* ordered Mg0.5Zn0.5 (space group C2/m, monoclinic): GGA-PBE shortest nearest-neighbor distance 2.690 Å
* NbMoAs4 (space group C2/m, monoclinic): GGA-PBE shortest nearest-neighbor distance 2.767 Å